Calculated properties

We ran DFT-PBEsol on tetragonal Ca₃Cu₂FeN₄ (P4̄m2, tetragonal) and found that its V/N is 13.6 Å^3/atom.
We ran DFT-HSE06 on TlAsSe2 (R-3m) and found that its calculated E_gap is 0.43 eV.
When WSBr4 (I4) is calculated with DD-r²SCANH with spin-orbit coupling, the DD-r²SCANH E_g(min. direct) − E_g(fundamental) is 0.05 eV.
We ran r²SCAN with spin-orbit coupling on rhombohedral BiPoI (R3̄m, rhombohedral) and found that its E_inv (r2SCAN, negative for inverted bands) is -0.21 eV.
When cubic CaZrHg₆ (Fm3̄m, cubic) is calculated with DFT-r2SCAN, the net magnetization is 0.00 μB/atom.
When tetragonal KLaTiO₄ (P4/nmm, tetragonal) is calculated with DD-r²SCANH with spin-orbit coupling, the DD-r²SCANH E_g(min. direct) − E_g(fundamental) is 0.11 eV.
When rhombohedral BaRe₂O₈ (R3̄, rhombohedral) is calculated with DFT-HSE06, the calculated direct band gap is 5.76 eV.
When alpha-GeTe (R3m, rhombohedral) is calculated with DFT-HSE06, the calculated E_gap is 0.74 eV. In experiments on it, the optical gap is 0.5 eV.